First-principles data

crystal  space group  case  functional  remark  result  experimental value
In5P2As3  Imm2  +2% equibiaxial strain in (010)  PET-MAD-S 1.6 (machine-learned potential)  -  atomic volume 28.0 Å3/atom  -
Ni4AlSi  P-6m2  -  revTPSS  doubtful: it includes the strain energy of another functional's geometry  formation energy from the elements -0.53 eV per atom  -
tin carbide (SnC)  P6_3mc  -  PET-MAD-S 1.6 (machine-learned potential)  -  shear modulus (VRH average) 85.93 GPa; E_Hill 212.8 GPa; C11 262.4 GPa; C12 90.58 GPa; C13 55.11 GPa; C33 292.2 GPa  -
Bi3Sb5  R3m  -  DFT-PBEsol  -  C44 26.88 GPa; isotropic Poisson ratio (VRH) 0.266; longitudinal sound velocity vl (polycrystalline) 3.045 km/s; transverse wave speed cT in a polycrystalline solid 1.718 km/s; Debye temperature from elastic wave velocities 179.5 K  -
FePtB2  Amm2  -  PET-OMat-S (machine-learned potential)  -  atomic volume 9.4 Å3/atom  -
Sn4S5Se3  -  isolated sheet, +0.5% in-plane uniaxial strain perpendicular to the shortest lattice vector  DFT (LDA)  doubtful  electron affinity χ 5.38 eV  -
In2Ga3N2As3  Imm2  uniaxially strained by +0.5% along [100]  r2SCAN+D3(BJ)  -  E_strained − E_unstrained 0.176 meV/atom; applied uniaxial stress (σ > 0 for tension) 0.624 GPa  -
CaNi2SiO6  Cc  -  PBE+U  -  atomic volume 11.4 Å3/atom  -
NaCs3BrICl2  P4/mmm  -  DFT-PBEsol  doubtful  directional harmonic mean hole mass ⟨1/mh*⟩⁻¹ 1.068 m0  -
B5P3As2  R3m  -  DFT-PBEsol  -  incompressibility 157 GPa  -
zirconium diselenide (ZrSe2)  Fm-3m  -  DFT-PBE  -  average band velocity magnitude at EF 3.547 10⁵ m/s  -
wurtzite cadmium selenide  P6_3mc  +1.6% equibiaxial strain in (0001)  PW91  -  calculated minimum direct energy gap 0.571 eV  unstrained CdSe (P63mc): band gap = 1.74 eV (300 K)